DFT results

| formula | symmetry | case | functional | remark | E_form [eV atom⁻¹] |
|---|---|---|---|---|---|
| Y₂ScAu | Imm2 | - | SCAN+rVV10 | doubtful: it includes the strain energy of another functional's geometry | -0.60 |
| MgSc₄Al₅ | P4/mmm | - | PBEsol | - | -0.36 |
| MoPAs | C2/m | - | r²SCAN | - | -0.40 |
| Hf3TiN4Se2 | Cm | - | PET-OMat-S (machine-learned potential) | - | -1.59 |
| MoReS₄ | C2/m | freestanding sheet, number of layers: 1 | GAM | doubtful: it includes the strain energy of another functional's geometry | -0.26 |
| Nb₅S₂ | I4/mmm | - | r²SCAN | - | -0.67 |
| CsAgSnCl₆ | P312 | - | MACE-MPA-0 (machine-learned potential) | - | -1.24 |
| TiAuAl | P6̄m2 | - | PET-OMat-S (machine-learned potential) | - | -0.48 |